Simulation summary

| Formula | Space group | System | Theory | Remark | Result |
|---|---|---|---|---|---|
| intermetallic MoRu2Zn | Fm-3m, #225 | - | AM05 | without LO-TO splitting | highest optical phonon frequency at Γ 236 cm-1 |
| C11H6ClO3P | P-1, #2 | under 3 GPa | HSE06+D3(BJ) | - | calculated E_g^dir 3.177 eV |
| molybdenum nitride (MoN) | P6_3/mmc, #194 | -0.5% (11-20) biaxial strain | DFT-r2SCAN | - | electronic DOS in a window of about ±0.2 eV centered on the Fermi energy 0.357 states/eV per atom; strain energy 1.213 meV/atom; average in-plane normal stress (+ tensile, − compressive) -3.937 GPa |
| Sc2GeO5 | C2/c, #15 | +2% strain along [010], no Poisson relaxation | SG4 | doubtful | orientationally averaged effective hole mass (harmonic average) 2.775 m_0 |